formula; symmetry; case; functional; result
Y4NiS3; P2/c; -; r²SCAN; "density 4.91 g/cm³; energy above competing phases 29 meV/atom; cohesive energy 5.54 eV/atom; states at Fermi level 0.40 per eV per atom"
Hg4Te3S; P-4m2; (100) face; r2SCAN+rVV10; surface energy 0.26 J/m²